r²SCAN+SOC predicts that Ta4Pd (I4/m) has an average DOS within approximately ±0.2 eV of the Fermi level of 0.846 states/eV per atom.

PET-OMat-S (machine-learned potential) predicts that AlPtCoTi (F-43m, cubic) (uniaxially strained by -1.2% along [001]) has a volume per atom of 14.1 A^3/atom.

rev-vdW-DF2 gives Sn2TiSe3Te3 (P3m1) a volume per atom of 27.3 A^3/atom.

r2SCAN gives AgLiRb2Br2Cl2 (Pmm2, orthorhombic) (remark: doubtful: it includes the strain energy of another functional's geometry) a ΔH_f of -1.69 eV atom⁻¹.

PBEsol gives SnCdLi2 (Fm-3m, cubic) (keeping the Li2CdGe lattice) an average DOS within approximately ±0.2 eV of the Fermi level of 0.289 states/eV per atom, a Fermi-surface average of v_F of 9.806 10⁵ m/s, a G_VRH of 32.85 GPa, a modulus of elasticity (Hill average) of 85.24 GPa, an elastic modulus C11 of 87.08 GPa and an elastic modulus C12 of 61.64 GPa.

MACE-MPA-0 (machine-learned potential) predicts that Ta2P2SO (P-1) has a bulk elastic modulus of 136 GPa.

PBEsol gives Ba2OSe (P4/nmm) a volume per atom of 29.0 A^3/atom.

r2SCAN gives Ta5Pd2 (I4/mmm) a unit-cell parameter a of 3.286 Å, a c lattice constant of 22.21 Å, a mass density of 15.47 g/cc, an average nearest-neighbor distance of 2.773 Å, a minimum first-shell distance around Ta of 2.716 Å and a longest Ta bond length in the first coordination shell of 3.342 Å.